crystal  symmetry  theory  remark  formation energy per atom [eV atom⁻¹]
monoclinic Bi2Ag2SeTe3  C2/m  r2SCAN  -  -0.2
hexagonal PdIrGe  P-62m  TM  -  -0.3
hexagonal Cd2BeSTe2  P63mc  PET-OMat-S+D3(BJ) (machine-learned potential)  -  -0.4
cubic CuNbTi2  Fm-3m  SevenNet-0 (machine-learned potential)  -  0.0
tetragonal NiRh2Zr  P4/mmm  r²SCAN+rVV10  -  -0.6
trigonal ScKS2  P-3m1  PET-OMat-S+D3(BJ) (machine-learned potential)  -  -1.9
tetragonal Cd4SSeTe2  I-42m  HSE06  -  -0.7
trigonal HgSbAs  P3m1  RPA@r²SCAN  -  0.1
orthorhombic InGaAg2Sr  Imm2  PBEsol  -  -0.3
monoclinic Pb2Sn3SeTe4  C2/m  HSE06  -  -0.4
Ca3Sc2O7  I4/mmm  MACE-MPA-0 (machine-learned potential)  -  -2.9
orthorhombic Al2CuAg  Pmmm  PET-OMAD-S (machine-learned potential)  -  -0.1
tetragonal GaHfSe  P4/nmm  SCAN  -  -0.9
hexagonal HgSrO2  P63/mmc  r2SCAN  -  -1.9
orthorhombic Al4Pt2MoTa  Pmmm  PET-OMAD-S (machine-learned potential)  -  -0.5
Cd2Zn2SeTe3  Pmm2  PET-OMat-S (machine-learned potential)  -  -0.5
cubic AgPtTa6  Pm-3  r2SCAN  -  -0.1
hexagonal Au5Y  P6/mmm  MACE-MPA-0 (machine-learned potential)  -  -0.4
tetragonal BiAl2CuSe2  I-4m2  PET-OMAD-S (machine-learned potential)  -  -0.3
orthorhombic Sc2KF7  Cmmm  r²SCAN+D3(BJ)-ATM  doubtful: it includes the strain energy of another functional's geometry  -4.1
orthorhombic PbTa3  Cmcm  PBEsol  -  0.2
hexagonal Cu3Pd2Ba  P6/mmm  r2SCAN  -  -0.2
cubic SnWV6  Pm-3  GAM  -  0.0
Ca2La2Al3GaSi4  Cm  PBEsol  -  -0.5
hexagonal Sc3N  P63/mcm  PBEsol  -  -0.9
rhombohedral SnSTe  R-3m  rVV10  -  -0.2
tetragonal Sn2AgZnSr  I-4m2  r2SCAN  -  -0.4
orthorhombic In4IrPdLa2  Amm2  LDA  doubtful: it includes the strain energy of another functional's geometry  -0.6
Ti2TaNbGe2  P-4m2  rev-vdW-DF2  -  -0.4
cubic Rb3TeH  Pm-3m  r2SCAN  -  -0.8
monoclinic GaInZnGeN4  Pm  PET-OMAD-S (machine-learned potential)  -  -0.2
tetragonal Mg2BC2  I4/mmm  MACE-MPA-0 (machine-learned potential)  -  0.1